First-principles data

ZnSeO3 (space group Pnma); LDA; E_form -1.33 eV/atom [experiment: ZnSeO3 (phase not stated): formation enthalpy -155.9 kcal/mol (298 K)]
RhTaO4 (space group #109); LDA (remark: doubtful: it includes the strain energy of another functional's geometry); E_form -2.35 eV/atom